compound, case, method, remark, result
an O vacancy holding one H in amorphous In-Ga-Mg oxide (In:Ga:Mg = 1:1:1), "charge +1, with H bonded to In at 1.79 Å, In at 1.97 Å, and 2.51 Å from the nearest O", DFT-r2SCAN, a learned potential made the glass; this method's wavenumbers just missed their lab check, highest harmonic wavenumber of H 1623 cm-1; Bader charge of H -0.43 e
interstitial H near the interface of SiO2 on relaxed Si0.75Ge0.25(001), "8.6 Å deep in Si₀.₇₅Ge₀.₂₅ from interface 1, bonded to 2 Si in the +1 charge state and to 1 Si in the -1 state", DFT-r2SCAN, one site in one model; its depth differs with its charge; the same calculation in HSE06 missed its lab check, transition level above valence band of Si0.75Ge0.25 (+1/-1) 0.31 eV
m-HfO₂(001) on a-SiO₂, O atom (bonded to 1 Si at 1.60 Å and 1 Hf at 2.00 Å with an angle of 129°; 8.1 Å from the defect's centre; 0.9 Å into the amorphous SiO2 from the other interface) at interstitial H (charge -1; 4.7 Å into the amorphous SiO2 from the interface) in a stack, PBEsol ΔSCF on HSE06 geometries, atoms' shifts narrowly missed their lab check; one small model of the interface, core-level O 1s binding-energy shift (relative to the same atom without the defect) -0.25 eV; initial-state part of the O 1s shift (relative to the same atom without the defect) -0.24 eV; final-state (screening) part of the O 1s shift (relative to the same atom without the defect) -0.01 eV
a-In–Ga–Zn–O with cation ratio In:Ga:Zn = 2:3:1, "O atom (bonded to 2 In and 2 Ga; 3.65 Å from the defect) at an O vacancy holding two H (charge +2; as one H on metal and a hydroxyl; the missing O was bonded to 1 In and 2 Ga; nearest metals Ga at 1.8 Å, In at 2.2 Å, Ga at 2.5 Å, Ga at 3.4 Å and Ga at 3.8 Å)", DFT-r2SCAN, "not checked against measurements; a learned potential made the glass; without the cell's charged background, about 0.2 eV higher per unit of positive charge; with the core hole its sign may differ", initial-state O 1s binding-energy shift (relative to its element's mean in the defect-free film) 0.60 eV; initial-state O 1s binding-energy shift (relative to the same atom without the defect) 0.16 eV